r²SCAN+rVV10 on rescaled rev-vdW-DF2 geometries run on interstitial N in the subsurface of Al-terminated Al3Ta(110), nitrogen overlayer of 4.3 atoms/nm² (3 per cell), most loosely bound atom at its most stable interstitial site within a depth of 2.15 Å, others left adsorbed (remark: the same calculation in rev-vdW-DF2 missed its lab check on pure metals) finished: ΔE relative to on-surface N = 0.08 eV
HSE06 on r²SCAN geometries run on Sn-doped GaN (P63mc, 6.25% of N sites substituted, 2.7×10²¹ cm⁻³), neutral dopants in a periodic supercell, undoped r2SCAN lattice parameters, without SOC (remark: not checked against measurements) finished: calculated mean energy of the second-lowest majority-spin Sn p level in the gap (above the valence band edge) = 1.57 eV, calculated bottom of the second-lowest majority-spin Sn p level in the gap (above the valence band edge) = 1.34 eV, calculated top of the second-lowest majority-spin Sn p level in the gap (above the valence band edge) = 1.67 eV, filling of the second-lowest majority-spin Sn p level in the gap = 100 %, share on Sn of the second-lowest majority-spin Sn p level in the gap = 36 %
HISS run on vacant O site near the interface between SiO2 and relaxed Si0.25Ge0.75(001), z = 0.0 Å into a-SiO2 (z = 0 at interface 1), bonding neighbors: 2 Si (remark: one site in one model; one charge is only metastable; the same calculation in HSE06 missed its lab check) finished: Et − Ev (0/-1), Si0.25Ge0.75 = 3.69 eV, Et − Ev (0/-2), Si0.25Ge0.75 = 2.57 eV, Et − Ev (-1/-2), Si0.25Ge0.75 = 1.46 eV
ωB97X-D3(BJ) run on the transition state of the gas-phase ligand exchange HfI4 + SiH(CH3)3 → HfHI3 + SiI(CH3)3, singlet path finished: distance between the Si and I atoms of the bond being made = 2.68 Å, forming-bond Si-I Mayer BO = 0.67
r²SCAN+rVV10 on rescaled rev-vdW-DF2 geometries run on inward diffusion of H at the Mo(111) surface, 1.9 H atoms/nm², from its most stable site up to 2.15 Å deep to that 2.15 to 4.3 Å deep (remark: the same calculation in rev-vdW-DF2 missed its lab check) finished: overall energy barrier without zero-point correction = 0.24 eV
ωB97M-V/C-PCM//B3LYP-D4 run on the aqueous cleavage of the Ta-O bond of TaO(OH)2-OTaO(OH)2 (a cluster model of Ta2O5) by HF2⁻, 6 further explicit waters, etchant at 1 mol/L, a path on which the metal first binds the new group (remark: this method missed its lab check; includes the metal's uptake of water; the metal may hold too few waters; forms with a further bridge, which can be much lower, were left out) finished: free energy of intermediate 3 with respect to the isolated reactants at 25 °C (bond not yet cleaved, metal bearing a new group other than water) = -186.3 kJ mol⁻¹, ΔGPC relative to isolated reactants (T = 25 °C) = -198.9 kJ mol⁻¹
HSE06 hybrid DFT run on cubic boron nitride [F-43m, #216], iron at an interstitial site, net charge: +1, unpaired electrons: 1 (remark: from a small supercell, whose images affect the defect strongly; rough, as a distortion around the defect is nearly unstable) finished: on-site force constant of Fe along the softest direction = 45.5 eV/Å², Fe self-force constant in the principal direction of intermediate stiffness = 54.0 eV/Å², largest eigenvalue of the on-site force-constant matrix of Fe = 55.8 eV/Å²
HSE06 hybrid DFT run on monoclinic zirconia [P21/c, #14], substitutional rhodium impurity at the zirconium site, charge +1, spin 1, about C1 symmetry, nucleus: O with 1 Rh at 1.91 Å and 2 Zr at 2.13 to 2.14 Å, 1.91 Å from the atom with the most spin, mean of 2 alike finished: a_iso(¹⁷O) = -5.63 MHz, anisotropic ¹⁷O hyperfine coupling constant b (A∥ = a + 2b) = -8.85 MHz, ¹⁷O NQCC = -6.65 MHz, EFG asymmetry parameter η = 0.13, net unpaired spin inside the atomic Voronoi polyhedron = 0.085 electrons, Ns↑ − Ns↓ in the atom's PAW sphere = 0.002 electrons